DFT results

HSE03+SOC run on orthorhombic SnCa2Ba [Cmcm, orthorhombic], (001) slab, 4.5 Å film (remark: doubtful: it includes the strain energy of another functional's geometry) finished: surface energy = 0.55 J/m²
vdW-DF-C09 run on monoclinic Al5Mg7Sr [Cm, monoclinic], neutral Mg monovacancy (V(Mg)) (next to 5 Al, 8 Mg and 1 Sr), 26-atom cell, from the pure elements (remark: doubtful: it includes the strain energy of another functional's geometry) finished: defect formation energy = 1.04 eV
GGA-PBEsol run on tetragonal InFe2Hf3 [P4/mmm, tetragonal], (101) slab, 11.7 Å film finished: work function = 3.81 eV
BLYP run on hexagonal SnGaMg14 [P-6m2, hexagonal], neutral Mg monovacancy (V(Mg)) (next to 1 Ga, 10 Mg and 1 Sn), 32-atom cell, from the pure elements (remark: doubtful: it includes the strain energy of another functional's geometry) finished: defect formation energy = 0.23 eV
PET-OMat-S (machine-learned potential) run on tetragonal Mo4WNb3 [P4/mmm, tetragonal], neutral Nb monovacancy (V(Nb)) (site 1 of 2), 32-atom cell, from the pure elements finished: defect formation energy = 4.42 eV
r²SCAN run on HfAuCuZn [F-43m], (110) surface, 8.9 Å film finished: work function = 4.38 eV
r²SCAN run on monoclinic CdPbSrO2Cl2 [Cm, monoclinic], neutral Pb on the Cd site (Pb(Cd)), 28-atom cell finished: mean outward shift of the defect site's first shell of neighbours = 0.275 Å, largest shift of a host atom = 0.288 Å
HSE12s run on rhombohedral NiPtHf2Si2 [R3m, rhombohedral] finished: mean electron mass = 0.92 electron masses
LDA run on triclinic Sn2Pb4Se3Te3 [P1, triclinic], neutral Se monovacancy (V(Se)) (site 1 of 3), 24-atom cell, from the pure elements (remark: doubtful: it includes the strain energy of another functional's geometry) finished: defect formation energy = 2.52 eV
BEEF-vdW run on Sc5MnCu4 [P4/mmm] finished: calculated band gap = 0.00 eV
r²SCAN run on CaMg6Y2 [P-31m], neutral Mg vacancy, 54-atom cell finished: mean outward shift of the defect site's first shell of neighbours = -0.003 Å, largest shift of a host atom = 0.176 Å
HSE06 run on hexagonal Sn2MnY6 [P-62m, hexagonal] (remark: doubtful: it includes the strain energy of another functional's geometry) finished: energy of formation = -0.52 eV per atom
r2SCAN+D3(BJ)+SOC run on orthorhombic ZnCdMgTe3 [Imm2, orthorhombic] (remark: doubtful: it includes the strain energy of another functional's geometry) finished: energy of formation = -0.67 eV per atom
HSE06 run on hexagonal Ti3Hf3Ge2Si [P-62m, hexagonal], (10-10) slab, 6.0 Å film finished: calculated band gap = 0.00 eV
EAM (force field) run on monoclinic Ag6Pt5 [C2/m, monoclinic] finished: lowest optical phonon at the zone centre (negative if imaginary) = 49.32 cm⁻¹
HSE06 run on monoclinic ZnHg2Cd3Se6 [Pm, monoclinic] finished: calculated widest gap near the Fermi level = 0.912 eV, calculated gap between filled and empty levels = 0.912 eV
HSE06 run on ScZn2 [P-62m], Mg substituting for Sc, 1 in 9 finished: density of states within about 0.4 eV of the Fermi level = 0.377 states/eV per atom
r2SCAN+D3(BJ)-ATM+SOC run on Zr4Ti7VMo4 [C2/m], far pair (remark: doubtful: the cells may differ in a second way, such as a distortion that only some of them made, so their differences needn't come from the stated change) finished: density of states within about 0.4 eV of the Fermi level = 1.283 states/eV per atom
r2SCAN+D3(BJ) run on monoclinic InSiS3 [C2/m, monoclinic], sheet, 1 layer finished: energy of formation = -0.70 eV per atom
GGA-PBEsol run on SrCuIn3 [I4mm], (100) surface, 4.5 Å film finished: density of states within about 0.2 eV of the Fermi level = 0.860 states/eV per atom
GGA-PBEsol run on triclinic PtPd3Y6La4 [P1, triclinic] finished: density = 7.046 g/cm³, mean distance to the nearest neighbour = 2.914 Å, lattice constant a = 6.540 Å, lattice constant b = 7.385 Å, lattice constant c = 8.621 Å, mean distance from Pt to its 7 nearest neighbours = 2.927 Å
r²SCAN run on CdZn3Se2Te2 [P3m1], (11-20) surface, 6.3 Å film finished: electron affinity = 3.46 eV
SevenNet-0 (machine-learned potential) run on HfPdNi [I4mm] finished: energy of formation = -0.61 eV per atom
r2SCAN+SOC run on Ti2Nb3Ta2C7 [Cm], neutral Ta-on-Ti antisite (site 2 of 2), 42-atom cell finished: density of states within about 0.4 eV of the Fermi level = 0.318 states/eV per atom